MACE-MPA-0 (machine-learned potential) run on InNaO (space group P4/mmm) finished: compression modulus = 61 GPa
vdW-DF run on GeSi2 (space group I41/amd) finished: compression modulus = 70 GPa
EAM (force field) run on CoPdNi2 (space group P2/m) finished: compression modulus = 161 GPa
MACE-MPA-0 (machine-learned potential) run on Mg2CdAsP (space group P-4m2), 2 + 2 superlattice finished: compression modulus = 57 GPa
SevenNet-0 (machine-learned potential) run on Au2AlPbO4 (space group P-3m1), 1 + 1 superlattice finished: compression modulus = 138 GPa
SevenNet-l3i5 (machine-learned potential) run on Pt2NiPdGe4 (space group Pm), 1 + 1 superlattice finished: compression modulus = 130 GPa
PET-OMat-S (machine-learned potential) run on SrEuTl4 (space group P-6m2), 1 + 1 superlattice finished: compression modulus = 28 GPa
PET-OMAD-S (machine-learned potential) run on Ti2NbVSi3Pd (space group Pmmm), 2 + 2 superlattice finished: compression modulus = 165 GPa
PET-MAD-S 1.6 (machine-learned potential) run on In4AsPSb2 (space group P2221), 2 + 2 superlattice finished: compression modulus = 51 GPa
MACE-MPA-0 (machine-learned potential) run on ordered Ta0.5Nb0.5C (space group P-6m2) finished: compression modulus = 311 GPa
SevenNet-0 (machine-learned potential) run on Cu2InSb (space group Pmn21) finished: compression modulus = 73 GPa
PET-OMat-S (machine-learned potential) run on ordered NiSb0.5As0.5 (space group P-6m2) finished: compression modulus = 116 GPa
MACE-MPA-0 (machine-learned potential) run on Hf2PtAl (space group Pmmm) finished: compression modulus = 140 GPa
PET-OMat-S (machine-learned potential) run on InGaAlAs3 (space group Pc), 2 + 2 superlattice finished: compression modulus = 57 GPa
PET-OMat-S (machine-learned potential) run on CeYCu2Zn2P4 (space group Pc), 2 + 2 superlattice finished: compression modulus = 84 GPa
DFT (PBEsol) run on La2AlGaO6 (space group P4/mmm), 1 + 1 superlattice finished: compression modulus = 202 GPa
PET-OMat-S (machine-learned potential) run on FeCoB2 (space group Amm2) finished: compression modulus = 281 GPa
SevenNet-l3i5 (machine-learned potential) run on Zn2AlInP2S2 (space group R3m), 1 + 1 superlattice finished: compression modulus = 64 GPa
PET-MAD-S 1.6 (machine-learned potential) run on Cd2ZnHgSe2Te2 (space group Pc), 2 + 2 superlattice finished: compression modulus = 44 GPa
PET-MAD-S 1.6 (machine-learned potential) run on Cs4LiAgBi2 (space group Amm2), 2 + 2 superlattice finished: compression modulus = 12 GPa
PET-MAD-S 1.6 (machine-learned potential) run on Cu2AgIn (space group P4/mmm) finished: compression modulus = 103 GPa
PET-OMAD-S (machine-learned potential) run on Hf5Ti5Nb2 (space group Pm), 1 + 1 superlattice (remark: doubtful: it relaxed to a cell whose proportions differ from the given one's by over 8%) finished: compression modulus = 104 GPa
MACE-MPA-0 (machine-learned potential) run on Cu2AlInO4 (space group P3m1), 1 + 1 superlattice finished: compression modulus = 112 GPa
MACE-MPA-0 (machine-learned potential) run on Mn2FePdNi4 (space group P-4m2), 1 + 1 superlattice finished: compression modulus = 150 GPa
PET-OMat-S (machine-learned potential) run on MoSiC2 (space group P63mc) finished: compression modulus = 199 GPa
EAM (force field) run on Ni6FePt (space group R-3m), 2 + 2 superlattice finished: compression modulus = 188 GPa
PET-OMat-S (machine-learned potential) run on InGaAlAs2Sb (space group Pmn21), 2 + 2 superlattice finished: compression modulus = 51 GPa
PET-OMat-S (machine-learned potential) run on CoPdNi (space group P3m1) finished: compression modulus = 182 GPa
PET-OMat-S (machine-learned potential) run on HfTiCN (space group Pm), 2 + 2 superlattice finished: compression modulus = 244 GPa
PET-MAD-S 1.6 (machine-learned potential) run on InAlGaN3 (space group Pmm2), 1 + 1 superlattice finished: compression modulus = 178 GPa
MACE-MPA-0 (machine-learned potential) run on ordered Si0.375Ge0.375Sn0.25 (space group Pm), 1 + 1 superlattice finished: compression modulus = 64 GPa
SevenNet-0 (machine-learned potential) run on Ba2TiRuO6 (space group P4/mmm) finished: compression modulus = 150 GPa